First-principles data

r2SCAN+rVV10 run on SnIn6Br8 [R-3], (21-31) slab finished: surface energy = 0.2 J m-2
r2SCAN run on Fe3MnZr2 [P63/mmc], (0001) slab finished: surface energy = 2.2 J m-2
r2SCAN run on Zn3HgO4 [Pmn21], (230) slab finished: surface energy = 0.9 J m-2
r2SCAN run on GaLa3 [Pm-3m], (211) slab finished: surface energy = 0.8 J m-2
r2SCAN+rVV10 run on HgSiF6 [R-3], (2-1-16) surface (remark: perhaps lowered by a distortion) finished: surface energy = 0.6 J m-2
r2SCAN run on Sn4Cu9Sr [I4/mcm], (001) slab finished: surface energy = 0.9 J m-2
r2SCAN run on Zn3Pd4Y2 [Cmce], (100) slab finished: surface energy = 1.4 J m-2
r2SCAN+rVV10 run on Bi2RhSr [P4/nmm], (100) slab finished: surface energy = 0.6 J m-2
r2SCAN+rVV10 run on Zn5K2As4 [Cmcm], (100) slab finished: surface energy = 0.5 J m-2
r2SCAN+rVV10 run on Tl2Hg5Te8 [I-4m2], (114) surface finished: surface energy = 0.4 J m-2
r2SCAN run on Ni4Ti4Ge7 [I4/mmm], (100) slab, no spin finished: surface energy = 1.5 J m-2
r2SCAN run on RuV2Ge [Ama2], (031) slab finished: surface energy = 2.4 J m-2
r2SCAN run on Nb5P4 [I4/m], (110) slab finished: surface energy = 1.0 J m-2
r2SCAN run on TiCu4Te4 [P-43m], (100) slab (remark: may be polar) finished: surface energy = 0.9 J m-2
r2SCAN+rVV10 run on Al16Rh7Sc6 [Fm-3m], (111) slab finished: surface energy = 1.9 J m-2
r2SCAN+rVV10 run on BiAgTe [C2/m], (001) slab finished: surface energy = 0.5 J m-2